Compound & Symmetry & System & Functional & Remark & Result \\
\hline
tetragonal ZrTa₂N (100) surface & P4/nmm, #129 & ZrTa₂N termination above ZrTa₂N & DFT-r2SCAN & - & azimuthally averaged tensile surface stress 2.1 N/m \\
zinc-blende SiGe & - & phosphorus–vacancy complex (P_{Ge}–V_{Ge}), ordered alloy & DFT-HSE06 & P_Ge–v_Ge(-1) can rearrange into a lower defect; the host may rearrange around P_Ge–v_Ge(-1); P_Ge–v_Ge can rearrange into a lower defect & total spin moment for q = -1 0 Bohr magnetons \\
tetragonal PuSnOSe₂ & P4/nmm, #129 & - & r2SCAN+rVV10 & - & magnetic moment on the plutonium atom 4.10 Bohr magnetons; magnetic moment on the oxygen atom -0.05 Bohr magnetons \\
beta-Li₃BN₂ & - & lithium vacancy (V_{Li}), site multiplicity 4, Wyckoff letter e, coordinates 0.25 0.51 0.12 & r2SCAN with HSE06 band edges & further charges may be stable & unpaired-electron count n_unp at a net charge of 0 1; unpaired-electron count n_unp at a net charge of -1 0.00 \\
rutile GeO₂ & P4₂/mnm, #136 & Tiᵢ migration, +2 charge state & DFT-r2SCAN & At the highest saddle the closed shell isn't the lowest electronic state & migration barrier height along [0 0 1] 2.11 eV; upper bound on the 3D migration barrier 2.28 eV \\
hexagonal Dy₃CuGeSe₇ & P6₃, #173 & germanium vacancy (V_{Ge}) & r2SCAN with HSE06 band edges & further charges may be stable & unpaired-electron count n_unp at a net charge of +2 0.00; unpaired-electron count n_unp at a net charge of +1 1; unpaired-electron count n_unp at a net charge of -2 0.00; unpaired-electron count n_unp at a net charge of -4 0.00 \\
tetragonal Pd₂₁Ge₈ & I4₁/a, #88 & Ge–Pd antisite pair, charge: 0 & DFT-r2SCAN & - & site-exchange energy for two neighboring atoms 1.76 eV \\
tetragonal MnAu (110) surface & P4/mmm, #123 & MnAu termination above MnAu & DFT-r2SCAN & - & on-site magnetic moment μ of the outermost Mn atoms 4.35 Bohr magnetons \\
xenotime-type HoAsO₄ & - & holmium self-interstitial (Hoᵢ), under the most favorable growth conditions for the defect & r2SCAN with HSE06 band edges & - & formation energy with the Fermi level at midgap 4.53 eV \\
cubic MgTe & F4̄3m, #216 & fluorine incorporated on the tellurium sublattice (F_{Te}), under the most favorable growth conditions for the defect & r2SCAN+rVV10 with HSE06 band edges & - & formation energy with the Fermi level at midgap 1.63 eV \\
krieselite (Al₂GeO₄F₂) & - & sulfur incorporated on the fluorine sublattice (S_{F}) & r2SCAN with HSE06 band edges & further charges may be stable & unpaired-electron count n_unp at a net charge of +3 0.00; unpaired-electron count n_unp at a net charge of +2 1; unpaired-electron count n_unp at a net charge of +1 0.00; unpaired-electron count n_unp at a net charge of 0 1; unpaired-electron count n_unp at a net charge of -1 0.00 \\
tetragonal Mg₆CdZnO₈ & P4/mmm, #123 & magnesium vacancy (V_{Mg}), 1a site (0, 0, 0), most favorable growth conditions for the defect & r2SCAN with HSE06 band edges & - & formation energy in the 0 charge state with the Fermi level at the valence band maximum 2.02 eV; formation energy in the -1 charge state with the Fermi level at the valence band maximum 2.06 eV; formation energy in the -2 charge state with the Fermi level at the valence band maximum 2.23 eV \\
baddeleyite-type NbON & P2₁/c, #14 & niobium vacancy (V_{Nb}) & DFT-HSE06 & - & (3+/+) transition level above the valence band 1.33 eV; (3+/+) transition level below the conduction band 1.44 eV; (+/5-) transition level above the valence band 1.98 eV; (+/5-) transition level below the conduction band 0.79 eV \\
CuB₀.₃₇₅In₀.₆₂₅S₂ & I4̄2d, #122 & random solid solution & DFT-r2SCAN & - & alloy mixing energy E_mix 62.0 meV atom⁻¹; interaction parameter Ω 1.058 eV per shared site; theoretical density 4.60 g cm⁻³; relative excess volume V^E/V_Vegard 0.2 % \\
Ti4Ge3Si & P21/m & (100) surface, ending in Ti2GeSi over 2 Ge & DFT-r2SCAN & - & work function Φ 4.12 eV \\
monoclinic InGaZnO₄ & P2/m, #10 & nitrogen–vacancy complex (N_{O}–V_{Ga}), ordered alloy & DFT-HSE06 & shallow levels aren't counted & lowest stable charge state -3 e \\
Ti3As & P42/n & (100) surface, ending in Ti over As and Ti & DFT-r2SCAN & - & work function Φ 3.60 eV \\
BaTaSe3 & P63/mmc & neutral Ba vacancy, Ba-rich & r2SCAN+rVV10 & - & unrelaxed defect formation energy 4.47 eV; change in total magnetization 0.0 Bohr magnetons \\
orthorhombic LaPdSn (001) surface & Pnma, #62 & La termination above PdSn & DFT-r2SCAN & - & work function Φ 2.99 eV \\
cubic YRh₂ (111) surface & Fd3̄m, #227 & Y termination above 3 Rh & DFT-r2SCAN & - & work function Φ 2.28 eV \\
monoclinic Ca₂Ge₃O₈ (110) surface & C2/m, #12 & O termination above O and CaGe, from the bulk band edges & DFT-r2SCAN & - & electron affinity χ 3.35 eV \\
HfZrO4 & Pc & Ga on Hf's site next to Ti on Hf's site, an ordered alloy & DFT-HSE06 & the host may rearrange around Ga_Hf–Ti_Hf(+2); the host may rearrange around Ga_Hf(+1); the host may rearrange around Ti_Hf(+2) & binding energy of the complex (Fermi level at the host's own trapped hole's level, energy cost of separating the pair) 0.15 eV \\
tetragonal LiScO₂ & I4₁/amd, #141 & scandium vacancy (V_{Sc}) & r2SCAN with HSE06 band edges & further charges may be stable & unpaired-electron count n_unp at a net charge of +1 0.00; unpaired-electron count n_unp at a net charge of -2 1; unpaired-electron count n_unp at a net charge of -3 0.00 \\
hexagonal Ga(IO₃)₃ & P6₃, #173 & hydrogen interstitial (Hᵢ), in equilibrium with the host's decomposition products & r2SCAN with HSE06 band edges & - & formation energy in the +1 charge state with the Fermi level at the valence band maximum -1.67 eV; formation energy in the 0 charge state with the Fermi level at the valence band maximum 1.70 eV; formation energy in the -1 charge state with the Fermi level at the valence band maximum 4.83 eV \\